Crystal  Symmetry  System  Functional  Remark  Result
Bi$_2$O$_6$Sr  P$\bar{3}$1m  at 6 GPa  GGA-PBEsol  without LO-TO splitting  highest zone-center phonon frequency 594 cm-1
AsNa$_2$O$_4$Y  P2/m  -  SevenNet-l3i5 (machine-learned potential)  -  shear modulus (Hill average) 42.34 GPa; Young's modulus (Hill average) 108.5 GPa; Poisson's ratio (Hill average) 0.281; longitudinal speed of sound in a polycrystal 5.714 km/s; transverse speed of sound in a polycrystal 3.155 km/s; elastic Debye temperature 441.1 K